Calculated properties

compound  case  method  remark  result
initially bare Si(100), with buckled dimers (p(2×2)), then modified (added F: 8.5 per nm²)  recoil ejection of SiF2 from the surface, kick along the outward normal to the group SiF2 as a whole, which has 2 Si-Si bonds to the surface and whose Si lies 1.49 Å below the highest atom, 1.18 nm² cell at 0 K, one trajectory after a recoil of 5.12 eV  r2SCAN molecular dynamics  may be off, as the trajectory didn't conserve energy well  atomic-sphere magnetic moment of the SiF$_{2}$ group at t = 543.79 fs 0.00 μ_B
(100) face of Si$_{0.5}$Ge$_{0.5}$, 2×1 reconstructed and covered with one hydrogen per dimer atom, after gaining 1.6 HF units per square nanometer  recoil ejection of SiF2 from the surface, kick along the outward normal to the group SiF2 as a whole, which has 1 Si-Si and 1 Si-Ge bonds to the surface and whose Si lies 1.45 Å below the highest atom, 1.22 nm² cell at 0 K, one trajectory after a recoil of 4.909 eV  r2SCAN molecular dynamics  -  atomic-sphere magnetic moment of the SiF$_{2}$ group at t = 14.8 fs 0.00 μ_B; atomic-sphere magnetic moment of the SiF$_{2}$ group at t = 29.8 fs 0.00 μ_B; atomic-sphere magnetic moment of the SiF$_{2}$ group at t = 52.3 fs 0.00 μ_B; atomic-sphere magnetic moment of the SiF$_{2}$ group at t = 107.8 fs 0.00 μ_B; atomic-sphere magnetic moment of the SiF$_{2}$ group at t = 236.8 fs 0.01 μ_B; atomic-sphere magnetic moment of the SiF$_{2}$ group at t = 341.8 fs 0.00 μ_B